Computed values

harmonic transition-state theory on optB88-vdW//rev-vdW-DF2 predicts that the reaction Ni(iPr-dad)2* → Ni(CH3CH(CH3)NCHCHNC(CH3)CH3)(iPr-dad)* + H* on Al/Ni-terminated NiAl(110) precovered with 8.5 H per nm² (1.64 nm² cell, iPr-dad: 1,4-diisopropyl-1,4-diazabutadiene) (remark: the same calculation in rev-vdW-DF2 missed its lab check on clean surfaces' barriers; any barrier to entering the layer is left out; may be too fast, as any rise to the separated fragments isn't counted) has a log10 of the reaction probability per collision from the gas (300 °C, if the layer doesn't block it) of -2.0.

hybrid DFT (HSE06) predicts that a near-interface H_i at the Al₀.₂₅Ga₀.₇₅N(0001)/Al₂O₃ interface (Ga-face (0001) Al₀.₂₅Ga₀.₇₅N/amorphous Al₂O₃ interface 1, 5.1 Å on the a-Al₂O₃ side, bonded to 1 O in charge state +1, to 2 Al in charge state -1) (remark: one site in one model; the H stays a proton, with its electrons on the stack's own atoms; this method missed its lab check) has an isotropic Al-27 hyperfine coupling of the atom with the most spin (charge state 0) of 622.1 MHz.